Calculated properties

When the abstraction SiH3N(CH3)2(g) + OH(g) → SiH2N(CH3)2(g) + H2O(g) is calculated with ωB97M-V//ωB97X-D3(BJ) (remark: this method missed its lab check on activation energies), the enthalpy barrier at 298 K with respect to the free reactants on the doublet potential energy surface is -7.9 kJ/mol.